DFT results

Si2N2O in Cmc21, Ni on Si's site, charge -2, spin 1, about C1 symmetry, nucleus: Ni with 1 O at 1.88 Å and 3 N at 1.93 to 1.96 Å, part of the defect and with the most spin
functional: hybrid DFT (HSE06)
remark: transition-metal guests' couplings missed their lab check; much of the isotropic part may be the PAW potential's error; the orbital term is left out, and may be large
principal ⁶¹Ni hyperfine value (smallest in size): 30.7 MHz
principal ⁶¹Ni hyperfine value (middle in size): 43.2 MHz
principal ⁶¹Ni hyperfine value (largest in size): 68.4 MHz
core-polarization part of the isotropic ⁶¹Ni hyperfine coupling: 83.4 MHz

shorted metal-ferroelectric-metal structure of Pca2_1 Hf0.5Zr0.5O2(001) with N-terminated ZrN(111) as top and bottom electrodes, 8 cation planes thick, ordered alloy, rock-salt ZrN strained to fit the film, abrupt single-domain model, polarization counted from cubic fluorite, at the interface that the polarization points toward
functional: r2SCAN+rVV10
remark: not checked against measurements; the electrode is strained by up to 6.7%; an electrode reconstructed; the film reconstructed here
areal density of contacts from the film's Hf to the electrode's N: 3.8 per nm²
shortest length of contacts from the film's Hf to the electrode's N: 2.08 Å
mean length of contacts from the film's Hf to the electrode's N: 2.11 Å
areal density of contacts from the film's Hf to the electrode's Zr: 15.1 per nm²
shortest length of contacts from the film's Hf to the electrode's Zr: 3.00 Å
mean length of contacts from the film's Hf to the electrode's Zr: 3.67 Å

a-Ga-Zn-O (cation ratio Ga:Zn = 1:2), Zn atom (bonded to 4 O; to 3 O without the defect; 3.68 Å from the defect) at interstitial H (charge -1; as H on metal; nearest metals Ga at 1.7 Å, Zn at 1.7 Å, Ga at 2.6 Å, Zn at 2.9 Å and Zn at 3.3 Å)
functional: HSE06 on r2SCAN geometries
remark: such values missed their lab check; a learned potential made the glass; usually not the lowest form at this charge
quadrupole coupling C_Q of ⁶⁷Zn: 14.4 MHz

SiO2 on 4H-SiC(1-100), O atom (bonded to 1 C at 1.26 Å and 1 Si at 1.74 Å with an angle of 134°; bonded to the added C; 1.2 Å into the amorphous SiO2 from the interface) at interstitial C (charge 0; 1.1 Å into the amorphous SiO2 from the interface) in a stack
functional: hybrid DFT (HSE06)
remark: one small model of the interface
intrinsic-atomic-orbital (IAO) charge of O (ground state): -0.46 e